Calculations on SrLaFeSnO6 (space group Pc) with r²SCAN+U yield a maximum longitudinal piezoelectric strain coefficient of 1.9 pC/N, a highest longitudinal piezoelectric stress constant of 0.40 C/m², a highest e31,f of a substrate-clamped film of 0.32 C/m², a dh of 0.8 pC/N and a largest shear piezoelectric strain constant of 2.79 pC/N.
Calculations on lanthanum iron oxide (La3FeO6) (space group Cmc21) with r²SCAN+U yield a maximum longitudinal piezoelectric strain coefficient of 1.7 pC/N, a highest longitudinal piezoelectric stress constant of 0.09 C/m², a highest e31,f of a substrate-clamped film of 0.33 C/m², a dh of 1.6 pC/N, an algebraically smallest principal piezoelectric strain constant under a polar-axis field of -1.0 pC/N and a largest shear piezoelectric strain constant of 4.46 pC/N.
Calculations on zinc manganese sulfide (Zn3MnS4) (space group P3m1) with r2SCAN yield a maximum longitudinal piezoelectric strain coefficient of 2.3 pC/N, a highest longitudinal piezoelectric stress constant of 0.17 C/m², a highest e31,f of a substrate-clamped film of 0.20 C/m², a dh of 0.6 pC/N, an algebraically smallest principal piezoelectric strain constant under a polar-axis field of -1.5 pC/N and a largest shear piezoelectric strain constant of 4.97 pC/N.
Calculations on Mg4MnSe5 (space group I-4) with r²SCAN+rVV10 yield a maximum longitudinal piezoelectric strain coefficient of 5.29 pC/N, a highest longitudinal piezoelectric stress constant of 0.26 C/m², a highest e31,f of a substrate-clamped film of 0.24 C/m², a dh of 0.0 pC/N and a largest shear piezoelectric strain constant of 9.2 pC/N.